Simulation summary

crystal  case  method  remark  sole stable charge state within the In0.5Ga0.5As band gap [e]
V_O–F complex near the interface of Al2O3 with As-terminated In0.5Ga0.5As(001)  5.2 Å into amorphous Al2O3 from interface 1, the upper As-terminated In0.5Ga0.5As(001) face against Al2O3  HISS  one site in one model; shallow levels aren't counted  1